According to scalar-relativistic LDA, a pair of neutral B and Mn atoms in vacuum (lowest electronic state found, relative to the separate atoms) (remark: not checked against measurements) has an energy relative to the separated atoms at R = 1.4 Å of -1.919 eV, an energy relative to the separated atoms at R = 1.5 Å of -2.686 eV and an energy relative to the separated atoms at R = 1.6 Å of -2.852 eV.
According to BEEF-vdW on rev-vdW-DF2 geometries, an ordered monolayer of the aminosilane C10H17NSi (O-H* + R-SiMe2(NMe2) → O-SiMe2R* + HNMe2, R = phenyl) on hydroxylated α-Al₂O₃(0001) slab with 15.3 bridging OH per nm² of surface (remark: this kind of calculation missed its lab check; at one density or more, includes a rearrangement of the surface) has a SAM packing density with the lowest energy per adsorbate (2.04 vs 2.56 vs 3.41) of 2.04 molecules/nm².
According to PBEsol with spin–orbit coupling + Boltzmann transport, bcc W(110) roughened by 0.5 monolayer of its own atoms on random lattice sites (mean of 2 samples, 114 Å² surface cell) (remark: the same calculation in r2SCAN missed its lab check) has a drift-momentum loss fraction 1 − p on electron scattering (specular = 0) of 0.712, an excess resistivity × film thickness per surface, thick-film limit, mean over current directions of 11.22 μΩ cm nm, a dρ/d(1/t) per surface in the thick-film limit, J ∥ [001] of 13.48 μΩ cm nm and a dρ/d(1/t) per surface in the thick-film limit, J ∥ [1-10] of 8.94 μΩ cm nm.
According to harmonic transition-state theory on optB88-vdW//rev-vdW-DF2, the reaction RuCp2* → Ru(cyclo[CCHCHCHCH])(Cp)* + H* on Ru/Si-terminated CsCl-type RuSi(110) (remark: the same calculation in rev-vdW-DF2 missed its lab check on barriers; the barrier may be too low, as DFT didn't follow the whole path) has a decadic logarithm of the forward rate coefficient in s⁻¹ at 200 °C of 9.1, a decadic logarithm of the forward rate coefficient in s⁻¹ at 300 °C of 9.6, a decadic logarithm of the forward rate coefficient in s⁻¹ at 400 °C of 10.0, a base-10 logarithm of the per-site reverse rate constant in s⁻¹ at 300 °C and unit coverages of 1.2 and a base-10 logarithm of the reactive sticking coefficient at 300 °C of -1.1.
At the r2SCAN-D4//ωB97X-D3(BJ) level, the gas-phase reaction CH3CH2SH + SiCl(OSiH3)3 → HCl + Si(OSiH3)3(SCH2CH3) (second reactant: a molecular model of a chloride; surface modeled: silica) (remark: not checked against measurements) shows a ΔrH(298 K) of 39.1 kJ/mol.
At the HSE06 on r2SCAN geometries level, an H atom (of a hydroxyl; nearest O at 0.981 and 2.01 Å; its O has In at 2.17 Å (which has 6 O), In at 2.19 Å (5 O)) at interstitial H (charge -1; as a hydroxyl; nearest metals In at 2.6 Å, In at 2.7 Å, In at 3.0 Å, In at 3.0 Å and In at 3.1 Å) in amorphous In-Ga-Zn oxide (In:Ga:Zn = 3:1:2) (remark: such values missed their lab check, which had only other elements; a learned potential made the glass; the structure isn't a minimum in HSE06; it may ionize in a larger cell; metals trap two of the electrons, and in HSE06 such forms are almost never as stable as charge +1; includes a lasting rearrangement of the glass) shows a ²H C_Q of 0.251 MHz and a ηQ of 0.03.
At the scalar-relativistic PBE0 level, a pair of neutral Cl and Os atoms in vacuum (lowest electronic state found, relative to the separate atoms) (remark: not checked against measurements) shows an energy relative to the separated atoms at R = 0.3 Å of 7517.3 eV, an energy relative to the separated atoms at R = 0.35 Å of 5033.0 eV, an energy relative to the separated atoms at R = 0.4 Å of 3480.5 eV, an energy relative to the separated atoms at R = 0.45 Å of 2452.3 eV, an energy relative to the separated atoms at R = 0.5 Å of 1763.1 eV and an energy relative to the separated atoms at R = 0.6 Å of 974.1 eV.
According to TASK on r2SCAN geometries, InAs (F-43m) with a substitutional carbon concentration of 1.1×10²¹ cm⁻³ (6.25% of the arsenic sublattice) (periodic array of neutral dopants, at the undoped r2SCAN+rVV10 lattice, no spin-orbit coupling) (remark: not checked against measurements) has a free holes per dopant of 1.
According to harmonic transition-state theory on rev-vdW-DF2, the reaction C2H4* → CH2CH* + H* on Ir(111) (remark: this method missed its lab check on barriers) has a decadic logarithm of the forward rate coefficient in s⁻¹ at 200 °C of 10.9, a decadic logarithm of the forward rate coefficient in s⁻¹ at 300 °C of 11.2, a decadic logarithm of the forward rate coefficient in s⁻¹ at 400 °C of 11.4, a base-10 logarithm of the per-site reverse rate constant in s⁻¹ at 300 °C and unit coverages of 8.8 and a base-10 logarithm of the reactive sticking coefficient at 300 °C of 0.0.
According to optB88-vdW//rev-vdW-DF2, SiH₃SiH₂SiH₂* decomposition to SiH₂SiH₂* and SiH₃* over the Si-terminated (210) facet of TiSi (lattice parameters ordered b < c < a) (remark: not checked against measurements; an adsorbate has partly split) has a reaction energy with each species adsorbed separately of -0.23 eV.
According to HSE06 (relaxed in HSE06), H interstitial in amorphous In-Ga-O (In:Ga = 1:5) (mean over sites) (remark: a learned potential made the glass; not checked against measurements; the RPA puts such levels lower in energy) has an energy below the CB edge at which the +1 and -1 charge states have equal formation energies (only the hydride counted for -1) of -0.48 eV.
At the scalar-relativistic PBE0 level, an isolated pair of neutral Mn and Hg atoms (lowest electronic state found, head-on collision, by centre-of-mass energy) (remark: not checked against measurements) shows a distance of closest approach at 1000 eV of 0.653 Å and a distance of closest approach at 3000 eV of 0.4724 Å.